ordered Zn0.5Hg0.5S (Pmn2_1) by r²SCAN+D3(BJ)-ATM -> hole mass (harmonic mean over directions) 0.446 m_e, highest zone-centre vibration of the computed cell 324.6 cm⁻¹, energy of mixing from ZnS and HgS in the P42/mnm structure 29.53 meV/atom
ZnGaAlSeTe3 (P1) by DFT-HSE06 -> calculated smallest direct gap 2.403 eV